DFT results

Calculations on Hf-site Sc paired with Hf-site Mg in polar orthorhombic HfO2 in Pca2_1 (charge 0, spin 1/2, about C1 symmetry, nucleus: Hf with 7 O at 2.07 to 2.23 Å, 2.12 Å from the atom with the most spin) with HSE (remark: a lower, rearranged state exists; the electron may be partly the host's own; the isotropic part lacks core polarization) yield an isotropic hyperfine coupling constant of ¹⁷⁷Hf of -19.9 MHz and a dipolar ¹⁷⁷Hf hyperfine coupling constant T (A∥ = a_iso + 2T) of -0.72 MHz.